Computed values

Fe₉ZnGe₂ in I4/mmm
functional: r²SCAN+SOC
anisotropy constant K: 1.56 MJ/m³
magneto-crystalline anisotropy energy E_MCA: 0.16 meV per magnetic atom
μ₀H_K: 2.1 T
κ (magnetic hardness): 0.76
upper bound on (BH)_max: 674 kJ/m³
spin contribution to the magnetization: 1.84 T

K₂NaIrF₆ in Fm3̄m
functional: HSE06 hybrid DFT
theoretical direct band gap: 4.64 eV
theoretical electronic band gap Eg with SOC included: 4.35 eV
theoretical lowest direct energy gap with spin–orbit effects: 4.35 eV

SrAuGa in P6̄m2
functional: r2SCAN meta-GGA
ε2^inter(3 eV): 2.7
ε2^inter(5 eV): 5.7

GaMo₄Te₄S₄ in F4̄3m
functional: r2SCAN meta-GGA
barycentre of the filled part of the Te 5s band referenced to the valence band edge Ev: -11.30 eV
number of 5p electrons per tellurium atom in filled states: 4.2
barycentre of the filled part of the Te 5p band referenced to the valence band edge Ev: -2.80 eV
number of 3p electrons per sulfur atom in filled states: 4.3
barycentre of the filled part of the S 3p band referenced to the valence band edge Ev: -3.81 eV